Computed values

With r²SCAN, we obtain for MgAs2O6 (space group No. 12) (lattice fixed to that of MgV2O6) a lowest zone-center optical phonon frequency (negative if imaginary) of 102.8 cm-1, a direction-averaged optical dielectric constant of 3.316 and an orientationally averaged refractive index in the long-wavelength limit of 1.821.
Calculations on beta-WSi2 (biaxially strained by +2% in the (10-10) plane) with AM05 yield a lowest zone-center optical phonon frequency (negative if imaginary) of 147.3 cm-1.
Calculations on LuWO4 (space group P2/c) with GGA-PBEsol yield a lowest zone-center optical phonon frequency (negative if imaginary) of 77.32 cm-1.
With optPBE-vdW, we obtain for ordered Rb0.5K0.5CuSe (space group No. 164) a lowest zone-center optical phonon frequency (negative if imaginary) of 55.23 cm-1.